Formula & Space group & Theory & Magnetic moment [Bohr magnetons per atom] \\
\hline
fluorite-type LuH2 & Fm-3m & r2SCAN & 0.00 \\
Ti3AlC4 & Immm & r2SCAN & 0.00 \\